{"compound": "Ag2SrC2O6", "space_group": "P-3", "method": "DD-r2SCANH", "calculated direct band gap [eV]": 6.290}
{"compound": "NbRb3O4", "space_group": "I-42m", "method": "BEEF-vdW", "Debye temperature (elastic) [K]": 170.3}
{"compound": "TiMn2ZnO6", "space_group": "R3", "system": "under biaxial strain of +1.5% in the (0001) plane", "method": "DFT-HSE06", "cell volume per atom [Å³ per atom]": 10.4}
{"compound": "Mn2Fe2CoNi3", "space_group": "Fmmm", "method": "DFT-HSE06", "remark": "doubtful: the cells may differ in a second way, such as a distortion that only some of them made, so their differences needn't come from the stated change", "DOS within ~0.4 eV of EF [states/eV per atom]": 0.278, "spin polarisation of the electronic states near the Fermi level [%]": 5.92, "highest spin moment of any atom [Bohr magnetons]": 3.971}